formula; space group; functional; result
tetragonal ZrCo3Al2; P4/mmm; HSE06 hybrid DFT; E_form -0.2 eV/atom
tetragonal Fe5S4; I4/m; DFT (PBEsol); "aggregate compressional wave velocity VP 6.411 km s⁻¹; vt (polycrystal) 3.457 km s⁻¹; Debye characteristic temperature from elastic data 502.1 K"